Simulation summary

r2SCAN gives Ru substituting for Rh in SrRh2O6 (P-31m) (1 in 6) (remark: doubtful: the cell isn't fully relaxed) a DOS near EF (about ±0.4 eV) of 0.400 states/eV per atom, a spin polarisation in the vicinity of the Fermi level of -48.75 %, a total magnetization of the cell of 6.998 μB and a largest local spin magnetic moment μ_spin of 1.089 μB.
LDA predicts that a Bi substitutional on Ge (Bi(Ge)) (site 1 of 3) in Cu4La2Ge3As (#99) (site fraction 1/9) (remark: doubtful: it includes the strain energy of another functional's geometry) has a ΔE_sub of 1.0 eV.